First-principles data

According to r2SCAN+D3(BJ), Ga2O2ClBr (Pmm2) has a formation energy from the elements of -1.7 eV atom⁻¹. At the GGA-PBEsol level, FeTi$_{2}$Si$_{2}$ (#12) (-3% biaxial strain in the (001) plane, other dimensions held) shows an electronic density of states near the Fermi level (within about 0.2 eV) of 0.510 states/eV per atom, a strain energy E$_{s}$ of 37.63 meV per atom and an average in-plane normal stress (+ tensile, − compressive) of -14.82 GPa. At the BLYP level, Hf$_{2}$AuNiCu$_{2}$In$_{2}$ (#115) shows an electronic density of states near the Fermi level (within about 0.2 eV) of 0.232 states/eV per atom. At the PET-OMat-S (machine-learned potential) level, ZrPt$_{2}$Ni (#139) shows an elastic stiffness constant C$_{44}$ of 97.15 GPa, a Poisson's ratio (Voigt–Reuss–Hill average) of 0.330, an aggregate compressional wave velocity V$_{P}$ of 4.683 km/s, an isotropic aggregate V$_{S}$ of 2.362 km/s and a θ$_{D}$^el of 315.3 K.